DFT results

compound	functional	remark	result
trigonal CaCd2Sb2(01-11) on top of rock-salt MgO(100), fit 2	r2SCAN+rVV10 with HSE06 band edges	-	valence band discontinuity ΔE_v (positive if higher in CaCd2Sb2) 2.03 eV; conduction band discontinuity ΔE_c (positive if higher in CaCd2Sb2) -4.08 eV
bcc Nb(110)/orthorhombic Ca2Ga2O5(110) stack	r2SCAN+rVV10	this method failed a lab check: work of separation	W_sep 1.65 J m-2
rhombohedral RbTmS2(0001) on top of cubic CeO2(111)	r2SCAN+rVV10 with HSE06 band edges	4f levels left out	valence band discontinuity ΔE_v (positive if higher in RbTmS2) 2.53 eV; conduction band discontinuity ΔE_c (positive if higher in RbTmS2) 2.23 eV
cubic Laves phase YPt2(111)/413 MAX phase AlTi4N3(0001) stack	r2SCAN+rVV10	-	W_sep 4.74 J m-2; shortest film–substrate distance 2.47 angstrom; Φ(YPt2) − Φ(AlTi4N3) 0.0534 eV
rhombohedral NiCl2(0001) covered by D03 Fe3Si(111)	r2SCAN+rVV10 with HSE06 band edges	this method failed a lab check: a barrier's change between two metals on one substrate	E_c − E_F at the interface 1.20 eV; E_F − E_v at the interface 3.04 eV
P-3m1 MgI2(0001) on R-3m RbLaO2(0001)	r2SCAN+rVV10	-	W_sep 0.154 J m-2; shortest film–substrate distance 3.76 angstrom; interface dipole Δ 0.956 eV
CuZn(110) coating on N-terminated MoN(11−20)	r2SCAN+rVV10	-	W_sep 1.12 J m-2; interfacial work of adhesion (bounded above by 2γ of the metal) 1.12 J m-2; Young contact angle θ_Y 108 deg; interfacial separation 1.09 angstrom
Fm-3m KBr(100) on P63/mmc WSe2(0001)	r2SCAN+rVV10	-	W_sep 0.219 J m-2; shortest film–substrate distance 3.55 angstrom; interface dipole Δ -0.226 eV
orthorhombic ZnSiN2(100)/orthorhombic ZnGeN2(100) stack	r2SCAN+rVV10	-	W_sep 4.22 J m-2; shortest film–substrate distance 1.75 angstrom; interface dipole Δ -0.0953 eV
orthorhombic PdP2O6(210) covered by tetragonal Ta2Si(101)	r2SCAN+rVV10 with HSE06 band edges	this method failed a lab check: a barrier's change between two metals on one substrate	E_c − E_F at the interface 2.93 eV; E_F − E_v at the interface 1.02 eV
I41/amd Sn(100) on Pm-3m BaZrO3(110)	r2SCAN+rVV10	this method failed a lab check: work of separation	W_sep 0.791 J m-2
R-3m RbLuS2(0001) on F-43m GaAs(111)B	r2SCAN+rVV10 with HSE06 band edges	-	valence band discontinuity ΔE_v (positive if higher in RbLuS2) -0.0503 eV; conduction band discontinuity ΔE_c (positive if higher in RbLuS2) 1.88 eV
cubic KBr(110) on top of hexagonal BaNiO3(11-20)	r2SCAN+rVV10 with HSE06 band edges	-	valence band discontinuity ΔE_v (positive if higher in KBr) 0.529 eV; conduction band discontinuity ΔE_c (positive if higher in KBr) 2.85 eV
Ru(0001) coating on CaCO3(10−14)	r2SCAN+rVV10	-	interfacial separation 2.23 angstrom
Im-3m Ta(111) on P63/mmc K3Sb(10-10)	r2SCAN+rVV10	-	shortest film–substrate distance 2.95 angstrom; interface dipole Δ 2.25 eV
2D heterostructure Sb2Te2Se/PtTeS	HSE06 with r2SCAN's spin-orbit shift	unreliable, as it has next to no gap	computed bandgap of PtTeS 1.23 eV; computed bandgap of Sb2Te2Se 0.762 eV